monoclinic GaAlO3 [C2/m, monoclinic]
functional: r2SCAN
gallium electric field gradient (Vzz): -3.60 ×10²¹ V/m²
gallium electric field gradient (EFG) asymmetry parameter: 0.62
size of the Ga NMR quadrupolar coupling CQ: 14.9 MHz
highest-frequency Ga NQR line: 7.91 MHz
aluminum electric field gradient (Vzz): 1.08 ×10²¹ V/m²
aluminum electric field gradient (EFG) asymmetry parameter: 0.41

lanthanum bismuth antimonide La5Bi2Sb2 [Cmce, orthorhombic]
functional: r2SCAN+rVV10
bismuth electric field gradient (Vzz): 15.8 ×10²¹ V/m²
bismuth electric field gradient (EFG) asymmetry parameter: 0.91
size of the Bi NMR quadrupolar coupling CQ: 161 MHz
highest-frequency Bi NQR line: 24.9 MHz
antimony electric field gradient (Vzz): 5.23 ×10²¹ V/m²
antimony electric field gradient (EFG) asymmetry parameter: 0.83